LiHfPdIn in F$\bar{4}$3m, No. 216 was studied in r2SCAN, where its electron effective mass equals 0.84 m_0.